We ran HSE06 on a Ga atom (bonded to 4 O at 1.82 to 1.86 Å; 4.6 Å into the β-Ga2O3 from the interface) in a stack of amorphous SiO2 on β-Ga2O3(001) (remark: one small model of the interface) and found that its IAO partial charge on Ga in the ground state is 1.14 e.
We ran HSE06 on a Ga atom (bonded to 1 O at 1.90 Å and 3 N at 1.92 to 1.95 Å; 0.9 Å into the GaN from the interface at the Ga face (0001) of GaN) in a stack of Al2SiO5 on (0001) GaN (remark: one small model of the interface) and found that its IAO partial charge on Ga in the ground state is 0.93 e.